Calculated properties

r²SCAN gives the (310) surface of Tb3Cu2Ge4 (space group C2/m) (remark: on (310), with the saddle 0.68 eV below the gas) a kinetic barrier to dissociative adsorption of H$_2$O gas with the r2SCAN meta-GGA of 0.00 eV.

r²SCAN gives the (001) surface of HfGe2 (space group Cmcm) (remark: on (001), with the saddle 0.45 eV below the gas) a kinetic barrier to dissociative adsorption of H$_2$O gas with the r2SCAN meta-GGA of 0.00 eV.

r²SCAN gives a (010) slab of Sn$_4$La$_3$ (space group Cmcm) (remark: on (010), with the saddle 0.47 eV below the gas) a kinetic barrier to dissociative adsorption of H$_2$O gas with the r2SCAN meta-GGA of 0.00 eV.

r²SCAN gives a (110) slab of Al$_4$Ir$_3$Fe (space group P4/mmm) (remark: on (110), with the saddle 0.10 eV below the gas) a kinetic barrier to dissociative adsorption of H$_2$O gas with the r2SCAN meta-GGA of 0.00 eV.

r²SCAN gives a (0001) slab of AlB2-type MnB$_2$ (space group P6/mmm) (remark: on (0001), O next to Mn, H to B and Mn) a kinetic barrier to dissociative adsorption of H$_2$O gas with the r2SCAN meta-GGA of 0.13 eV, a dissociation barrier of adsorbed H$_2$O (r2SCAN) of 0.75 eV and a TS energy for H$_2$O bond scission calculated with the r2SCAN meta-GGA of 0.133 eV.

r²SCAN predicts that a (010) slab of Bi$_2$Zr$_3$Te (space group Cmcm) (remark: on (010), with the saddle 0.82 eV below the gas) has a kinetic barrier to dissociative adsorption of H$_2$O gas with the r2SCAN meta-GGA of 0.00 eV.

r²SCAN gives a (112) slab of PdPt$_2$Si (space group Cmcm) (remark: on (112), with the saddle 0.07 eV below the gas) a kinetic barrier to dissociative adsorption of H$_2$O gas with the r2SCAN meta-GGA of 0.00 eV.

r²SCAN predicts that a (11$\bar{2}$0) slab of Mo$_2$VTi$_2$ (space group R$\bar{3}$m) (remark: on (11−20), with the saddle 0.86 eV below the gas) has a kinetic barrier to dissociative adsorption of H$_2$O gas with the r2SCAN meta-GGA of 0.00 eV.